Calculated properties

We ran r2SCAN on the (001) surface of InTaO4 in C2/m (6.6 Å film) and found that its valence band maximum below the vacuum level is 8.3 eV.
We ran HISS+SOC on the S_{O} defect in Ru4Cu3O12 (ruthenium copper oxide) in Im-3, No. 204 (1 out of 24) and found that its DOS within ~0.4 eV of EF is 0.054 states/eV per atom.
When the Vac_{As}^× defect (site 6 of 6) in Ga5In2As6Sb in Imm2, No. 44 (28 atoms/cell) is calculated with HSE12s, the calculated E_LUMO − E_HOMO is 0.000 eV.
When the Vac_{Nb}^× defect (site 4 of 4) in Nb2MoAlC2 (niobium molybdenum aluminum carbide) in P3m1, No. 156 (48-atom cell, μi = μi(pure element)) is calculated with HSE06 (remark: doubtful: it includes the strain energy of another functional's geometry), the E_f is 5.8 eV.
We ran r2SCAN on the Bi_{Hg} defect (site 2 of 2) in Zn4Hg2S3Se3 in P3m1, No. 156 (1 out of 8) and found that its substitution energy is 1.4 eV.
We ran HSE06 on the Sb_{As} defect (site 3 of 4) in Al5In2P3As4 in R3m, No. 160 (1 out of 12) (remark: doubtful: it includes the strain energy of another functional's geometry) and found that its substitution energy is 0.8 eV.
When Na4InBr5 (sodium indium bromide) in I4/m, No. 87 is calculated with HISS+SOC, the calculated bandgap is 3.5 eV.
We ran r2SCAN-L on Cd4P7Te in P1, No. 1 (near pair) (remark: doubtful: it includes the strain energy of another functional's geometry) and found that its pair interaction energy (negative = attractive) is -1.527 eV.
When ordered Ba3Al1.5In0.5O6 in Amm2, No. 38 is calculated with r2SCAN, the average distance from Al to its 5 nearest neighbors is 1.935 Å.
We ran vdW-DF3-opt1 on layered perovskite distrontium ruthenate and found that its DOS within ~0.4 eV of EF is 0.472 states/eV per atom.
When the Vac_{Fr}^× defect in FrAg2CuSe2 (francium silver copper selenide) in C2/m, No. 12 (24 atoms/cell) is calculated with MGGAC, the calculated largest energy gap near the Fermi level is 2.360 eV and the calculated E_LUMO − E_HOMO is 0.000 eV.
We ran r2SCAN on the (111) face of intermetallic HoTl3 in Pm-3m, No. 221 (5.4 Å thick film) and found that its total magnetic moment per atom is 0.9 μB per atom.